Calculated properties

r²SCAN + T-matrix and Boltzmann transport run on 3C-SiC in F-43m, Re on Si's site, charge +1, 2 unpaired electrons, no free-carrier scattering, 1e20 defects/cm³ (remark: this method missed its lab check on dopants that give free carriers; the defect's scattering is probably a little low; leaves out scattering by the defect's spin or reorientation) finished: κ_lat at room temperature with boundary scattering (L = 20 nm) = 30.2 W/m·K, κ_lat at room temperature with boundary scattering (L = 100 nm) = 65.2 W/m·K, κ_lat at room temperature with boundary scattering (L = 1000 nm) = 98.7 W/m·K
r²SCAN + T-matrix and Boltzmann transport run on ZnInGaO4 in R3m, Pb on In's site, ordered model, charge +1, no free-carrier scattering, 1e20 defects/cm³, averaged over directions (remark: this method missed its lab check on dopants that give free carriers; the real, disordered material conducts heat much less well) finished: LTC at room temperature with the defect modelled solely by its mass difference ΔM = 21.2 W/m·K
r²SCAN + T-matrix and Boltzmann transport run on α-Ga2O3 in R-3c, Al(i), direction-averaged, q = +3, n_def = 1e20 cm⁻³, carrier-phonon scattering not included (remark: this method missed its lab check on dopants that give free carriers; the defect's scattering is probably a little low) finished: κ_lat at room temperature with defect-induced IFC changes alone (defect mass set to zero) = 12.1 W/m·K
PBEsol (partly with r²SCAN force constants) + T-matrix and Boltzmann transport run on InN, Mo(In), direction-averaged, q = +3, n_def = 1e20 cm⁻³, carrier-phonon scattering not included (remark: the same calculation in r2SCAN missed its lab check on dopants that give free carriers; the change in the bonds probably reaches beyond the atoms calculated; from a small supercell, whose images affect the defect strongly; the host's gap nearly or wholly closes in this functional) finished: LTC at room temperature with the defect modelled solely by its mass difference ΔM = 104 W/m·K